Computed values

Q: What does rev-vdW-DF2 give for Ru(Me-amd)2(CO)2 adsorbed on Ru(0001) precovered with 23.9 B per nm² (1.59 nm² cell, Me-amd: N,N'-dimethylacetamidinate) (remark: the surface itself rearranges; the search may have missed a lower arrangement of the layer)?
A: The longest Ru-C bond length within the adsorbate is 1.97 Å and the longest C-O bond length within the adsorbate is 1.35 Å.